DFT results

When an individual Mn adatom at the Ag(111) B-step with triangular microfacets is calculated with transition-state theory on PBEsol with r2SCAN+rVV10's prefactor (remark: the same calculation in r2SCAN+rVV10 missed its lab check on barriers; only a scale, as the barrier is under 3 kT), the rate per path of hopping on the terrace (25 °C) is 2.5e+11 s⁻¹, the rate per path of hopping on the terrace (100 °C) is 3.7e+11 s⁻¹, the rate per path of hopping on the terrace (250 °C) is 5.7e+11 s⁻¹ and the rate per path of hopping on the terrace (400 °C) is 7.2e+11 s⁻¹.
We ran transition-state theory on r2SCAN+rVV10 on an isolated Bi adatom at the A step of stepped Ir(111) (square microfacet) (remark: this method missed its lab check on barriers) and found that its rate per path of hopping on the terrace (25 °C) is 1.9e+07 s⁻¹, its rate per path of hopping on the terrace (100 °C) is 1.9e+08 s⁻¹, its rate per path of hopping on the terrace (250 °C) is 2.5e+09 s⁻¹ and its rate per path of hopping on the terrace (400 °C) is 1e+10 s⁻¹.
When Au/Rh(100), single adatom at a close-packed step is calculated with transition-state theory on r2SCAN+rVV10 with PBEsol's prefactor (remark: this method missed its lab check on barriers; the program warned about an electronic state; the slab's magnetism may be an artefact), the rate per path of hopping on the terrace (25 °C) is 70 s⁻¹, the rate per path of hopping on the terrace (100 °C) is 8800 s⁻¹, the rate per path of hopping on the terrace (250 °C) is 2.2e+06 s⁻¹ and the rate per path of hopping on the terrace (400 °C) is 4.7e+07 s⁻¹.
We ran transition-state theory on PBEsol on an isolated Ag adatom at the A step of stepped Ru(0001) (square microfacet) (remark: the same calculation in r2SCAN+rVV10 missed its lab check on barriers) and found that its rate per path of hopping on the terrace (25 °C) is 5e+10 s⁻¹.